According to r²SCAN, Ca5MgGa4 [P4/mmm] has a permittivity at 633 nm (ε1) of -9.6 and a permittivity at 633 nm (ε2) of 9.1.
At the r²SCAN+rVV10 level, BaTe2 [I4/mcm] shows a distance to the next valence band of 1.07 eV.